an isolated Cu⁰–Sn⁰ atom pair (b = 0 trajectory on the lowest electronic state found, as a function of relative translational energy) was studied in scalar-relativistic PBE0 (remark: not checked against measurements), where its distance of closest approach r_0 at E = 1000 eV equals 0.625 Å and its distance of closest approach r_0 at E = 3000 eV equals 0.4515 Å.